DFT results

SrCr2PaO8 (I-4m2) by r²SCAN+U → Cr 3d orbital occupancy per atom 3.9, centroid of the occupied Cr 3d PDOS (E$_{VBM}$ = 0) -4.45 eV, Pa 6d orbital occupancy per atom 1.5, centroid of the occupied Pa 6d PDOS (E$_{VBM}$ = 0) -4.94 eV, Pa 5f orbital occupancy per atom 1.4, centroid of the occupied Pa 5f PDOS (E$_{VBM}$ = 0) -3.49 eV